Simulation summary

With r2SCAN+rVV10, we obtain for Bi2WO7 [C2] a theoretical VBM–CBM gap of 1.41 eV.
Calculations on AgPtAuO2 [P2/m] with DFT (r2SCAN) yield a heat of formation of -0.36 eV per atom.
With r2SCAN+U, we obtain for Cu8Fe2O7 [C2] an average volume per atom of 13.6 Å³/atom.
Calculations on Ca3Al2As4 [Pnnm] with r2SCAN+rVV10 yield a heat of formation of -1.15 eV per atom.
With DFT (r2SCAN), we obtain for FeRuSi [P-62m] a heat of formation of -0.34 eV per atom.
With DFT (r2SCAN), we obtain for hexagonal titanium diboride (partner: Co(0001)) a work of adhesion W_ad on Co(0001) (r2SCAN) of 3.87 J m⁻², an adhesion-to-cohesion ratio for contact with cobalt (0001) at the r²SCAN level of 0.88 and a r2SCAN interface energy with Co(0001) of 1.56 J m⁻².
Calculations on Ruddlesden-Popper Sr3Mo2O7 [I4/mmm] with r2SCAN+DMFT on the frontier bands at 600 K, paramagnetic yield a theoretical electronic gap of the paramagnetic phase from dynamical mean-field theory applied to the frontier bands of 0.0 eV and a long-lived local moment along one axis from paramagnetic DMFT on the frontier bands of 0.9 μ_B.
Calculations on Al2TiTe5 [C2/m] with r2SCAN+rVV10 (remark: the magnetic order is undecided) yield a site magnetic moment (max.) of 0.27 μ_B, a saturation magnetic polarisation J_s of 0.01 T, a magnitude of the spin polarization at the Fermi level of 72 % and an energy gain of the FM state over the most stable alternative spin configuration of 0.0 meV per magnetic atom.